Computed values

OH-terminated α-cristobalite SiO2(101) with 4.9 single Si-OH groups per nm², band of the bend of OH bonded to Si (mixed with the motion of the slab's own bonds; Si-O stretch of OH bonded to Si; 2 modes per cell) at the reacting site before the step O-H* + Hf(NEtMe)4 → O-Hf(NEtMe)3* + HNEtMe, simulation cell of 1.6 nm² / rev-vdW-DF2 (remark: such values missed their lab check in r2SCAN+rVV10) / intensity-weighted harmonic frequency ΣI_iω_i/ΣI_i 976 cm^-1
diamond cubic Si (Fd-3m), C on Si's site next to interstitial Co, charge 0, C2v symmetry, local vibrational mode: the 2nd highest of 3 found about its light atoms / PBEsol at r2SCAN's lattice (remark: further local modes may be missing) / ω_harm (64-site cell, 1 k-point) 603 cm^-1
β-silicon nitride, carbon on the silicon site complexed with hafnium on the silicon site (C_Si–Hf_Si), charge 0, C1 but nearly Cs symmetry, local vibrational mode: the 2nd highest of 2 / RPBE at r2SCAN's lattice (remark: may lie within the host's longitudinal optical band) / harmonic vibrational wavenumber 1183 cm^-1